Calculated properties

| compound | space group | functional | enthalpy of mixing ΔH_mix from the Immm end members Ba3Pd2Cd2 and Sr3Pd2Cd2 [meV/atom] |
|---|---|---|---|
| Ba5SrPd4Cd4 | C2/m | r2SCAN | 3.501 |